At the N12 level, RuPtCuAl in F$\bar{4}$3m shows an enthalpy of formation of -0.39 eV atom⁻¹.
According to r²SCAN+D4, Cs$_2$TlCl$_5$ in I4mm has an enthalpy of formation of -1.67 eV atom⁻¹.
According to SevenNet-l3i5 (machine-learned potential), Y2CrN in R-3m has an enthalpy of formation of -0.41 eV atom⁻¹.
At the DFT-r2SCAN level, NbNiB in P$\bar{6}$2m shows an enthalpy of formation of -0.55 eV atom⁻¹.
At the DFT-HSE06 level, δ-Al$_3$Ni$_2$ shows an enthalpy of formation of -0.68 eV atom⁻¹. Measurements on Al3Ni2 (P-3m1) find a formation enthalpy of -282.4 kJ/mol, or -0.5854 eV/atom (hexagonal, 298 K).
According to DFT (LDA), In$_2$Al$_2$N$_3$As in Cm (remark: doubtful: it includes the strain energy of another functional's geometry) has an enthalpy of formation of -0.52 eV atom⁻¹.
According to PET-MAD-S 1.6 (machine-learned potential), PbSnZn$_2$Te$_4$ in C2/m has an enthalpy of formation of -0.31 eV atom⁻¹.
At the DFT-r2SCAN level, Sc$_4$Al$_3$GaO$_{12}$ in P$\bar{1}$ shows an enthalpy of formation of -3.41 eV atom⁻¹.
According to DFT (LDA), ScTi$_2$Nb$_3$Mo$_3$Ga$_3$ in Cmm2 (remark: doubtful: it includes the strain energy of another functional's geometry) has an enthalpy of formation of -0.30 eV atom⁻¹.
According to optPBE-vdW, GaGe in Cm (remark: doubtful: it includes the strain energy of another functional's geometry) has an enthalpy of formation of 0.12 eV atom⁻¹.
At the DFT-HSE06 level, LaInS$_2$ in R$\bar{3}$m shows an enthalpy of formation of -1.56 eV atom⁻¹.
According to DFT-PBEsol, Sr$_3$S$_2$Se in P$\bar{3}$m1 has an enthalpy of formation of -2.15 eV atom⁻¹.
At the RPA@r²SCAN level, NaLi$_2$Sb in R3m (remark: doubtful: it includes the strain energy of another functional's geometry) shows an enthalpy of formation of -0.64 eV atom⁻¹.
At the MS0 level, Rb$_2$LiIrO$_6$ in Fm$\bar{3}$m shows an enthalpy of formation of -1.09 eV atom⁻¹.
According to DFT-r2SCAN, W$_2$Co$_3$Al in Cmmm (remark: doubtful: a missing or small moment may come from starting with too little spin, or none) has an enthalpy of formation of 0.04 eV atom⁻¹.
At the r²SCAN+SOC level, LaNbS4 in P2/c shows an enthalpy of formation of -1.67 eV atom⁻¹.
According to OFR2, Nb$_4$GeC$_2$Sb in P$\bar{6}$m2 has an enthalpy of formation of -0.56 eV atom⁻¹.
According to TM, TlCuTe in P4/nmm (remark: doubtful: it includes the strain energy of another functional's geometry) has an enthalpy of formation of -0.09 eV atom⁻¹.
According to DFT-PBEsol, Rb2PdF3Cl in Amm2 has an enthalpy of formation of -1.98 eV atom⁻¹.
According to r²SCAN+SOC, Sn5Ge4Si3 in P3m1 has an enthalpy of formation of 0.15 eV atom⁻¹.
According to PET-OMat-S (machine-learned potential), InAlPBi in Pmc21 has an enthalpy of formation of -0.09 eV atom⁻¹.
According to DFT-r2SCAN, Ti$_2$Ru$_2$CN in Imm2 has an enthalpy of formation of -0.56 eV atom⁻¹.
At the PBEsol+SOC level, Na$_3$ClBr$_2$ in P$\bar{3}$m1 shows an enthalpy of formation of -1.73 eV atom⁻¹.
At the SevenNet-l3i5 (machine-learned potential) level, CdHg2Zn2Se5 in R3m shows an enthalpy of formation of -0.47 eV atom⁻¹.
According to vdW-DF2, SrZrAg$_2$ in P4/mmm has an enthalpy of formation of -0.13 eV atom⁻¹.
At the DFT (LDA) level, MnCr$_2$Se$_4$ in P$\bar{1}$ (remark: doubtful: it includes the strain energy of another functional's geometry) shows an enthalpy of formation of -0.46 eV atom⁻¹.
At the DFT-HSE06 level, InCu$_2$Bi in Pmmn shows an enthalpy of formation of 0.03 eV atom⁻¹.
According to optB88-vdW, In$_4$AlNSb$_4$ in R3m (remark: doubtful: it includes the strain energy of another functional's geometry) has an enthalpy of formation of 0.09 eV atom⁻¹.
At the r²SCAN+rVV10 level, Li$_2$PbGeCl$_6$ in R3 shows an enthalpy of formation of -1.54 eV atom⁻¹.
At the RPA@r²SCAN level, YVO4 in P4/nbm shows an enthalpy of formation of -3.11 eV atom⁻¹.
According to DFT (LDA), HfZrS3Se in Cm (remark: doubtful: it includes the strain energy of another functional's geometry) has an enthalpy of formation of -1.59 eV atom⁻¹.
At the r²SCAN+rVV10+SOC level, K$_2$Ta$_2$SeS$_3$ in P3m1 shows an enthalpy of formation of -1.32 eV atom⁻¹.